Calculated properties

1. L11 PtCu in R-3m, Sn substituting for Pt, 1 in 16: PET-MAD-S 1.6 (machine-learned potential) substitution energy E_sub 0.31 eV
2. In1 Pd2 Yb2 in No. 127, Cd-for-In substitution, substitution level 1/6: PET-OMat-S (machine-learned potential) (remark: doubtful: it relaxed to a cell whose proportions differ from the given one's by over 8%) substitution energy E_sub 0.29 eV
3. Hf4 Se10 Ta1 in No. 164, Cl-for-Se substitution (site 1 of 5), substitution level 1/40: r2SCAN meta-GGA (remark: doubtful: it includes the strain energy of another functional's geometry) substitution energy E_sub -0.28 eV
4. Al1 As1 Ga1 N1 in No. 17, Se-for-As substitution, substitution level 1/8: r2SCAN meta-GGA substitution energy E_sub -0.75 eV
5. Ag1 Cu3 Ti2 in No. 156, Zn-for-Ag substitution, substitution level 1/9: DFT (PBEsol) substitution energy E_sub -0.62 eV
6. Al3 Ga1 Sb4 in No. 25, Te-for-Sb substitution (next to 3 Al and 1 Ga), substitution level 1/16: HSE06 hybrid DFT substitution energy E_sub 0.75 eV
7. Ag2 Be1 Si1 Te4 in No. 82, Sn-for-Si substitution, substitution level 1/4: PET-OMat-S (machine-learned potential) substitution energy E_sub -0.27 eV
8. NbS in P3m1, Re substituting for Nb, 1 in 18: r2SCAN meta-GGA substitution energy E_sub 3.11 eV
9. Co2 Ge2 Ni1 in No. 51, In-for-Ge substitution (9-fold site), substitution level 1/12: SCAN+rVV10 (remark: doubtful: it includes the strain energy of another functional's geometry) substitution energy E_sub 1.11 eV
10. Al2 As5 Ga4 P1 in No. 146, Bi-for-As substitution (site 2 of 3), substitution level 1/20: DFT (PBEsol) substitution energy E_sub 1.19 eV
11. Ni5 Ta1 in No. 65, Sc-for-Ta substitution, substitution level 1/6: r2SCAN meta-GGA substitution energy E_sub -0.06 eV
12. Hf3 S4 Te2 in No. 156, Ta-for-Hf substitution (site 2 of 3), substitution level 1/12: DFT-LDA (remark: doubtful: it includes the strain energy of another functional's geometry) substitution energy E_sub 2.13 eV
13. Zr4PtCu in P4/mmm, Co substituting for Pt, 1 in 4: r2SCAN meta-GGA substitution energy E_sub 1.73 eV
14. chalcopyrite silver indium telluride, Pb-for-In substitution, substitution level 1/8: rev-vdW-DF2 (remark: doubtful: it includes the strain energy of another functional's geometry) substitution energy E_sub 0.77 eV
15. Br6 Fe1 Zr1 in No. 12, In-for-Fe substitution, substitution level 1/4: rMS-RPBEl (remark: doubtful: it includes the strain energy of another functional's geometry) substitution energy E_sub -0.09 eV
16. Cu3 O12 Ru4 in No. 204, S-for-O substitution, substitution level 1/24: optPBE-vdW (remark: doubtful: it includes the strain energy of another functional's geometry) substitution energy E_sub 2.57 eV
17. K3 Nb2 O9 Zr1 in No. 164, Sb-for-Nb substitution, substitution level 1/6: r²SCAN+SOC (remark: doubtful: it includes the strain energy of another functional's geometry) substitution energy E_sub 4.87 eV
18. Au2 K1 P1 Se4 in No. 23, Si-for-P substitution, substitution level 1/4: DFT (PBEsol) substitution energy E_sub -0.92 eV
19. epsilon-indium monoselenide, Al-for-In substitution (site 2 of 2), substitution level 1/16: PET-OMat-S+D3(BJ) (machine-learned potential) substitution energy E_sub -0.31 eV
20. Ba2 O9 Ti5 in No. 123, Sr-for-Ba substitution, substitution level 1/4: WC (remark: doubtful: it includes the strain energy of another functional's geometry) substitution energy E_sub -0.02 eV
21. AgInSe2 in R-3m, Co substituting for In, 1 in 7: HSE06 hybrid DFT (remark: doubtful: it includes the strain energy of another functional's geometry) substitution energy E_sub 0.85 eV
22. Al1 Ga2 Sb3 in No. 25, In-for-Ga substitution (site 2 of 3), substitution level 1/8: N12 substitution energy E_sub 0.29 eV
23. Ga7 Te10 in No. 155, Ge-for-Te substitution (site 1 of 5), substitution level 1/20: r2SCAN meta-GGA (remark: doubtful: it includes the strain energy of another functional's geometry) substitution energy E_sub 2.06 eV
24. HfPt3Se6Te2 in P3m1, P substituting for Se (site 2 of 6), 1 in 18: r²SCAN+rVV10 (remark: doubtful: it includes the strain energy of another functional's geometry) substitution energy E_sub 0.83 eV